{"formula": "gamma-indium(II) selenide", "sg": "R3m, rhombohedral", "case": "substitutional sulfur impurity at the selenium site (S(Se)) (site 1 of 2), 1 in every 14 substituted", "xc": "PBE+D3(BJ)", "a-axis lattice constant [angstrom]": 4.026, "unit cell dimension c [angstrom]": 24.87, "average distance from the dopant site to its 3 nearest neighbors [angstrom]": 2.550, "volume change per atom [%]": -0.708}
{"formula": "tetragonal Ba2ZrPbO6", "sg": "P4/mmm, tetragonal", "case": "substitutional antimony impurity at the zirconium site (Sb(Zr)), 1 in every 4 substituted", "xc": "DFT-PBE", "a-axis lattice constant [angstrom]": 6.073, "unit cell dimension c [angstrom]": 4.279, "average distance from the dopant site to its 6 nearest neighbors [angstrom]": 2.040, "volume change per atom [%]": 0.740}
{"formula": "triclinic TeSe5", "sg": "P1, triclinic", "case": "substitutional bromine impurity at the selenium site (Br(Se)) (site 5 of 5), with 20% bromine", "xc": "DFT-PBEsol", "a-axis lattice constant [angstrom]": 4.283, "lattice constant b [angstrom]": 6.656, "unit cell dimension c [angstrom]": 6.747, "average distance from the dopant site to its 2 nearest neighbors [angstrom]": 2.935, "volume change per atom [%]": 6.405}
{"formula": "triclinic ordered Ga0.5Al0.5P", "sg": "P1, triclinic", "case": "substitutional germanium impurity at the gallium site (Ge(Ga)) (site 2 of 3), 1 in every 6 substituted", "xc": "DFT-PBE", "a-axis lattice constant [angstrom]": 3.905, "lattice constant b [angstrom]": 6.388, "unit cell dimension c [angstrom]": 10.28, "average distance from the dopant site to its 4 nearest neighbors [angstrom]": 2.436, "volume change per atom [%]": 0.587}
{"formula": "rhombohedral ordered GaAl0.5In0.5O3", "sg": "R3, rhombohedral", "xc": "DFT-PBE", "a-axis lattice constant [angstrom]": 5.143, "unit cell dimension c [angstrom]": 13.65}
{"formula": "Ga3P2Sb", "sg": "P3m1", "xc": "DFT (LDA)", "a-axis lattice constant [angstrom]": 3.972, "unit cell dimension c [angstrom]": 9.759, "ρ [g/cm^3]": 4.893, "avg. NN distance r_NN [angstrom]": 2.377, "smallest interatomic separation [angstrom]": 2.322}
{"formula": "triclinic Si (elemental silicon)", "sg": "P-1, triclinic", "xc": "DFT-PBEsol", "a-axis lattice constant [angstrom]": 3.839, "lattice constant b [angstrom]": 6.327, "unit cell dimension c [angstrom]": 7.164}
{"formula": "monoclinic Nb2CN", "sg": "Pm, monoclinic", "case": "substitutional tungsten impurity at the niobium site (W(Nb)) (site 5 of 8), 1 in every 16 substituted", "xc": "DFT-r2SCAN", "remark": "doubtful: the cells may differ in a second way, such as a distortion that only some of them made, so their differences needn't come from the stated change", "a-axis lattice constant [angstrom]": 6.311, "lattice constant b [angstrom]": 3.135, "unit cell dimension c [angstrom]": 8.898, "average distance from the dopant site to its 6 nearest neighbors [angstrom]": 2.217}